Simulation summary

| crystal | space group | theory | remark | polycrystalline longitudinal elastic wave velocity v_l [km s⁻¹] | polycrystalline transverse sound velocity [km s⁻¹] | elastic Debye temperature θ_D [K] |
|---|---|---|---|---|---|---|
| V6CoPd | Pm-3 | SevenNet-l3i5 (machine-learned potential) | - | 6.272 | 2.763 | 393.5 |
| cubic Sr₃NiO₄ | Pm-3m, cubic | MACE-MPA-0 (machine-learned potential) | not the ground state | 5.786 | 3.499 | 458.2 |